Formula & System & Functional & Remark & Mean ICOHP for I-Si pairs where the added I binds to 1 Si [eV] & ICOBI_avg (I–Si) for added I with 1 I–Si bonds \\
\hline
I-exchanged Si(100)-(2×1):H (one H per dimer atom) with 0.8 H per nm² converted to I & 1.18 nm² cell & r²SCAN+rVV10 & from a provisional projection & -5.29 & 0.93 \\